DFT results

At the scalar-relativistic PBE0 level, a neutral Ru atom interacting with a neutral Cd atom in vacuum (lowest state found, classical two-body scattering using the repulsive portion of V(R), COM collision energy) (remark: not checked against measurements) shows a momentum transfer cross-section σ_mt at a collision energy of 100 eV of 5.11 Å², a momentum transfer cross-section σ_mt at a collision energy of 300 eV of 3.24 Å², a momentum transfer cross-section σ_mt at a collision energy of 1000 eV of 1.84 Å² and a momentum transfer cross-section σ_mt at a collision energy of 3000 eV of 1.02 Å². According to scalar-relativistic CCSD(T), a neutral Cl atom interacting with a neutral V atom in vacuum (lowest state found, classical two-body scattering using the repulsive portion of V(R), COM collision energy) (remark: not checked against measurements; less sure, as one determinant describes the pair poorly) has a momentum transfer cross-section σ_mt at a collision energy of 100 eV of 3.20 Å², a momentum transfer cross-section σ_mt at a collision energy of 300 eV of 1.89 Å², a momentum transfer cross-section σ_mt at a collision energy of 1000 eV of 0.919 Å² and a momentum transfer cross-section σ_mt at a collision energy of 3000 eV of 0.414 Å². At the scalar-relativistic PBE0 level, a neutral S atom interacting with a neutral Se atom in vacuum (lowest state found, classical two-body scattering using the repulsive portion of V(R), COM collision energy) (remark: not checked against measurements) shows a momentum transfer cross-section σ_mt at a collision energy of 100 eV of 3.66 Å², a momentum transfer cross-section σ_mt at a collision energy of 300 eV of 2.13 Å², a momentum transfer cross-section σ_mt at a collision energy of 1000 eV of 1.05 Å² and a momentum transfer cross-section σ_mt at a collision energy of 3000 eV of 0.499 Å². At the scalar-relativistic PBE0 level, an isolated pair of neutral Cl and Pb atoms (lowest electronic state found, classical scattering by the repulsive part of the potential, by centre-of-mass energy) (remark: not checked against measurements) shows a momentum transfer cross-section σ_mt at a collision energy of 100 eV of 4.67 Å², a momentum transfer cross-section σ_mt at a collision energy of 300 eV of 2.85 Å², a momentum transfer cross-section σ_mt at a collision energy of 1000 eV of 1.53 Å² and a momentum transfer cross-section σ_mt at a collision energy of 3000 eV of 0.778 Å². According to scalar-relativistic PBE0, an isolated pair of neutral H and Sn atoms (lowest electronic state found, classical scattering by the repulsive part of the potential, by centre-of-mass energy) (remark: not checked against measurements) has a momentum transfer cross-section σ_mt at a collision energy of 100 eV of 1.14 Å², a momentum transfer cross-section σ_mt at a collision energy of 300 eV of 0.539 Å², a momentum transfer cross-section σ_mt at a collision energy of 1000 eV of 0.200 Å² and a momentum transfer cross-section σ_mt at a collision energy of 3000 eV of 0.0640 Å². According to scalar-relativistic MP2, a neutral K atom interacting with a neutral Cu atom in vacuum (lowest state found, classical two-body scattering using the repulsive portion of V(R), COM collision energy) (remark: not checked against measurements) has a momentum transfer cross-section σ_mt at a collision energy of 100 eV of 3.19 Å², a momentum transfer cross-section σ_mt at a collision energy of 300 eV of 1.88 Å², a momentum transfer cross-section σ_mt at a collision energy of 1000 eV of 1.01 Å² and a momentum transfer cross-section σ_mt at a collision energy of 3000 eV of 0.492 Å². According to scalar-relativistic r2SCAN, an isolated pair of neutral Ti and I atoms (lowest electronic state found, classical scattering by the repulsive part of the potential, by centre-of-mass energy) (remark: not checked against measurements) has a momentum transfer cross-section σ_mt at a collision energy of 100 eV of 4.85 Å², a momentum transfer cross-section σ_mt at a collision energy of 300 eV of 2.93 Å², a momentum transfer cross-section σ_mt at a collision energy of 1000 eV of 1.48 Å² and a momentum transfer cross-section σ_mt at a collision energy of 3000 eV of 0.756 Å². According to scalar-relativistic ωB97M-V, a neutral Br atom interacting with a neutral Sr atom in vacuum (lowest state found, classical two-body scattering using the repulsive portion of V(R), COM collision energy) (remark: not checked against measurements) has a momentum transfer cross-section σ_mt at a collision energy of 100 eV of 5.03 Å², a momentum transfer cross-section σ_mt at a collision energy of 300 eV of 2.96 Å², a momentum transfer cross-section σ_mt at a collision energy of 1000 eV of 1.52 Å² and a momentum transfer cross-section σ_mt at a collision energy of 3000 eV of 0.799 Å². At the scalar-relativistic CCSD(T) level, a neutral Ar atom interacting with a neutral Zr atom in vacuum (lowest state found, classical two-body scattering using the repulsive portion of V(R), COM collision energy) (remark: not checked against measurements) shows a momentum transfer cross-section σ_mt at a collision energy of 100 eV of 4.29 Å², a momentum transfer cross-section σ_mt at a collision energy of 300 eV of 2.52 Å², a momentum transfer cross-section σ_mt at a collision energy of 1000 eV of 1.24 Å² and a momentum transfer cross-section σ_mt at a collision energy of 3000 eV of 0.592 Å². According to scalar-relativistic PBE0, a neutral Si atom interacting with a neutral Ag atom in vacuum (lowest state found, classical two-body scattering using the repulsive portion of V(R), COM collision energy) (remark: not checked against measurements) has a momentum transfer cross-section σ_mt at a collision energy of 100 eV of 3.66 Å², a momentum transfer cross-section σ_mt at a collision energy of 300 eV of 2.29 Å², a momentum transfer cross-section σ_mt at a collision energy of 1000 eV of 1.16 Å² and a momentum transfer cross-section σ_mt at a collision energy of 3000 eV of 0.560 Å². At the scalar-relativistic PBE0 level, a neutral Ne atom interacting with a neutral Zr atom in vacuum (lowest state found, classical two-body scattering using the repulsive portion of V(R), COM collision energy) (remark: not checked against measurements) shows a momentum transfer cross-section σ_mt at a collision energy of 100 eV of 3.08 Å², a momentum transfer cross-section σ_mt at a collision energy of 300 eV of 1.77 Å², a momentum transfer cross-section σ_mt at a collision energy of 1000 eV of 0.895 Å² and a momentum transfer cross-section σ_mt at a collision energy of 3000 eV of 0.407 Å². According to scalar-relativistic Hartree-Fock, a neutral Sb atom interacting with a neutral Ta atom in vacuum (lowest state found, classical two-body scattering using the repulsive portion of V(R), COM collision energy) (remark: not checked against measurements) has a momentum transfer cross-section σ_mt at a collision energy of 100 eV of 5.77 Å², a momentum transfer cross-section σ_mt at a collision energy of 300 eV of 3.67 Å², a momentum transfer cross-section σ_mt at a collision energy of 1000 eV of 2.08 Å² and a momentum transfer cross-section σ_mt at a collision energy of 3000 eV of 1.17 Å².